First-principles data

Compound	Space group	System	Theory	Remark	Result
PdRu	P-6m2	3 + 3 superlattice	r2SCAN meta-GGA	-	mean atomic volume 14.2 Å^3/atom
PdAuIn3	No. 10	superlattice with 1/1 periodicity	optB88-vdW	-	electronic density of states near the Fermi level (within about 0.4 eV) 0.311 states/eV per atom
CaSn2S3	No. 164	-	r2SCAN meta-GGA	-	mean atomic volume 24.4 Å^3/atom
MoIr3	P63/mmc	-	DFT-LDA	-	electronic density of states near the Fermi level (within about 0.4 eV) 0.648 states/eV per atom
Sr4CuAuBi2	No. 129	superlattice with 2/2 periodicity	HSE06 hybrid DFT	-	density 6.723 g/cc; average distance from each atom to its closest neighbor 3.451 Å; a-axis lattice constant 5.640 Å; unit-cell edge length c 15.98 Å; mean nearest-neighbour (NN) distance of gold for a coordination number of 8 3.455 Å; mean nearest-neighbour (NN) distance of copper for a coordination number of 8 3.456 Å
Ni3Sb	No. 194	-	r2SCAN meta-GGA	-	density 9.832 g/cc; average distance from each atom to its closest neighbor 2.567 Å; a-axis lattice constant 5.236 Å; unit-cell edge length c 4.237 Å; mean nearest-neighbour (NN) distance of antimony for a coordination number of 12 2.622 Å
MgNbFeCo	No. 123	superlattice with 2/2 periodicity	HSE03	-	electronic density of states near the Fermi level (within about 0.4 eV) 0.193 states/eV per atom
Ba4PbP	P4/mmm	-	SG4	doubtful: it includes the strain energy of another functional's geometry	formation enthalpy -0.62 eV atom⁻¹
Ba2Ir3Pt	R-3m	-	SevenNet-0 (machine-learned potential)	-	formation enthalpy -0.26 eV atom⁻¹
FeNiZn4CdAg	No. 25	superlattice with 2/2 periodicity	PET-OMat-S (machine-learned potential)	-	mean atomic volume 14.7 Å^3/atom
LaPdGa2	Cmcm	-	r2SCAN meta-GGA	-	mean atomic volume 21.3 Å^3/atom
Mo2RhCo	No. 123	-	SevenNet-l3i5 (machine-learned potential)	-	Voigt–Reuss–Hill shear modulus 51.88 GPa; modulus of elasticity (Hill average) 145.8 GPa; single-crystal elastic constant C11 323.9 GPa; single-crystal elastic constant C12 174.6 GPa; single-crystal elastic constant C13 248.9 GPa; single-crystal elastic constant C33 354.1 GPa
Fe3AlGe2	No. 123	-	PET-OMat-S (machine-learned potential)	-	formation enthalpy -0.13 eV atom⁻¹
Sn2Ge2SeSTe2	No. 6	-	rev-vdW-DF2	-	hole effective mass (harmonic mean over directions) 0.225 m_0
MnCoNi2	No. 123	-	TM	-	total magnetic moment per atom 1.28 μB/atom
IrCo3	No. 44	-	r2SCAN meta-GGA	-	formation enthalpy 0.00 eV atom⁻¹
Ga2AlInPAs3	No. 6	superlattice with 3/3 periodicity	DFT (PBEsol)	-	hole effective mass (harmonic mean over directions) 0.130 m_0
CuScS2	No. 122	-	HSE06 hybrid DFT	-	optical transition energy (median) 6.120 eV
GeSi3	I-42d	-	HSE06 hybrid DFT	-	computed energy band gap 1.13 eV
CrWNi6	P4/mmm	1 + 1 superlattice	PET-OMat-S (machine-learned potential)	-	formation enthalpy 0.06 eV atom⁻¹
PuGaSn	No. 191	superlattice with 1/1 periodicity	PET-OMat-S (machine-learned potential)	-	Voigt–Reuss–Hill shear modulus 17.01 GPa; modulus of elasticity (Hill average) 46.41 GPa; single-crystal elastic constant C11 78.11 GPa; single-crystal elastic constant C12 65.69 GPa; single-crystal elastic constant C13 40.60 GPa; single-crystal elastic constant C33 70.80 GPa
Cd2OTe	No. 122	-	DFT (PBEsol)	-	formation enthalpy -0.62 eV atom⁻¹
CoPt3Al2	No. 8	-	DFT (PBEsol)	-	electronic density of states near the Fermi level (within about 0.4 eV) 0.634 states/eV per atom; near-E_F spin polarization -24.96 %; maximum local spin moment 0.952 Bohr magnetons
TaNi4Zn	No. 216	-	DFT-LDA	-	electronic density of states near the Fermi level (within about 0.4 eV) 0.759 states/eV per atom; Voigt–Reuss–Hill shear modulus 101.7 GPa; modulus of elasticity (Hill average) 267.8 GPa; single-crystal elastic constant C11 343.5 GPa; single-crystal elastic constant C12 192.0 GPa; single-crystal elastic constant C44 123.9 GPa